With AM05, we obtain for low quartz (SiO₂) (remark: doubtful: it includes the strain energy of another functional's geometry) a relative total energy (P43212 phase taken as zero) of -17.47 meV atom⁻¹. Calculations on Ge with DFT-PBE yield a relative total energy (P43212 phase taken as zero) of -135.9 meV atom⁻¹.